## Ir Σ7(111) twist grain boundary with Cl substituted at the loose site
r²SCAN results
mean segregation energy ΔE$_{seg}$ per point defect: -1.59 eV
excess volume: 0.527 Å

## Si-site Ga at the junction of amorphous Ti$_{0.50}$Si$_{0.50}$ with Si (sample no. 6, layer 1, site no. 3, local environment: 4 Ti, 2 Si)
HSE06 with spin–orbit coupling results
bulk-to-site segregation energy: -1.17 eV
electron Schottky barrier shift Δφ$_{Bn}$: 0.0636 eV

## substitutional In on Si site 1, coordinated by 3 Ti and 3 Si, on the film side of the interface between Si and amorphous Ti$_{0.50}$Si$_{0.50}$ (wide sample 5)
HSE06 (VASP, unrelaxed) results
bulk-to-site segregation energy: -0.964 eV
electron Schottky barrier shift Δφ$_{Bn}$: 0.0418 eV

## Σ17(410) grain boundary in Cu with substitutional S at the tight site
LDA (CP2K, unrelaxed, minimal basis) results
resistance-area product: 0.6187 fΩ m²